First-principles data

β-silicon nitride, defect pair of Si-site Ge and Si-site P, net spin 1 μB at charge -2 and 0 μB at charge -3 by DD-r2SCAN (remark: it has rearranged away from the named sites; one charge is never the lowest (negative U); the pair isn't bound at some charges; such values missed their lab check) => vertical emission energy for recombination of a conduction band electron with the defect in charge state -2 0.32 eV, vertical excitation energy from the defect level to the CBM, initial charge state -3 3.06 eV, vertical optical emission energy, defect to valence band, charge -3 before capture 3.89 eV, E_abs for hole photoemission to the valence band from q = -2 (vertical) 6.63 eV
α-cristobalite SiO2(101) with 4.9 Q³ silanols/nm², O atom (in C3H9O4Si; bonded to 2 O) of the adsorbed product of the step O-SiMe2(OMe)* + O3 → O-SiMe(OMe)(OOOMe)* (earlier: SiMe2(OMe)2 binds at O-H and loses OMe as MeOH), coverage 0.61 per nm² by r2SCAN on r2SCAN+rVV10 geometries (remark: the product may have lower forms) => Bader charge on O in the ground state -0.06 e
amorphous In-Zn oxide (In:Zn = 1:5), O atom (bonded to 4 Zn; 3.89 Å from the defect) at interstitial H (charge -1; as a hydroxyl; nearest metals Zn at 2.4 Å, Zn at 2.5 Å, Zn at 2.7 Å, Zn at 2.8 Å and In at 2.8 Å) by HSE06 on r2SCAN geometries (remark: such values missed their lab check; a learned potential made the glass; it may ionize in a larger cell; metals trap two of the electrons, and in HSE06 such forms are almost never as stable as charge +1; includes a lasting rearrangement of the glass) => ¹⁷O quadrupole coupling constant (C_Q) 2.80 MHz
HfSiO4 (space group I41/amd), Si on Hf's site, net spin 1 μB at charge -1 and 0 μB at charge -2 by r2SCAN + one-dimensional multiphonon theory with HSE06 coupling (remark: the repulsion is overstated; such values missed their lab check badly, and real capture can be far faster) => direct nonradiative multiphonon electron capture cross section at T = 300 K, initial charge state -1 1.4e-19 cm²
Si-Si bond cleavage by aqueous OH⁻ at SiH2-SiH2 in the SiH2(SiH2)4 ring cluster model of amorphous silicon, 3 further explicit waters, etchant at 1 mol/L, associative path by PBE0-D3(BJ)/SMD//B3LYP-D4 (remark: this method missed its lab check) => Gibbs energy ΔG of the post-reactive complex relative to the reactants at infinite separation (25 °C) -63.4 kJ/mol
am-Ga2O3, 13 O atoms (those within 4 Å of the defect) at an O vacancy holding one H (charge +1; as H on metal; the missing O was bonded to 3 Ga; nearest metals Ga at 1.6 Å, Ga at 2.8 Å, Ga at 3.0 Å, Ga at 3.1 Å and Ga at 3.3 Å) by r2SCAN (remark: not checked against measurements; a learned potential made the glass; without the cell's charged background, about 0.2 eV higher per unit of positive charge) => initial-state ⟨EB(defect) − EB(no defect)⟩ for the O 1s level of the same atoms 0.16 eV
wurtzite gallium nitride (space group P63mc), interstitial Cl, charge +1, no free-carrier scattering, 1e20 defects/cm³ by PBEsol (partly with r2SCAN force constants) + T-matrix and Boltzmann transport (remark: the same calculation in r2SCAN missed its lab check on dopants that give free carriers; the defect's scattering is probably a little low) => avg. phonon-defect relaxation rate 1/τ_def (f = 1 THz) 1.1 ns⁻¹, avg. phonon-defect relaxation rate 1/τ_def (f = 1.5 THz) 12 ns⁻¹, avg. phonon-defect relaxation rate 1/τ_def (f = 2 THz) 120 ns⁻¹, avg. phonon-defect relaxation rate 1/τ_def (f = 3 THz) 69 ns⁻¹, avg. phonon-defect relaxation rate 1/τ_def (f = 4 THz) 86 ns⁻¹, avg. phonon-defect relaxation rate 1/τ_def (f = 6 THz) 84 ns⁻¹
initially bare Au(100), after adsorbing 11.9 Cl per nm², removal of one surface atom as AuCl(g), 1.34 nm² cell by r2SCAN+rVV10 (remark: not checked against measurements; a rebuilt layer, which a real surface needn't reach; an upper bound) => lowest removal energy found among the sites, with any ligands supplied by the surface 2.70 eV